Calculated properties

charge-compensated La/Ga co-doped polar orthorhombic Hf<sub>0.5</sub>Zr<sub>0.5</sub>O<sub>2</sub> (Pca2_1) with La on 6.25% and Ga on 6.25% of cation sites and vacancies on 3.12% of O sites, stress-free, one quasi-random Hf14Zr14La2Ga2O62 cell, uniform polarization reversal with the polar and spacer layers swapping roles / DFT-LDA (remark: the same calculation in r2SCAN+rVV10 missed its lab check; real films switch at far lower fields) / intrinsic coercive field from the maximum slope of the switching path, forward 9.1 MV/cm / E<sub>c</sub> (intrinsic, max. path slope, backward) 5.5 MV/cm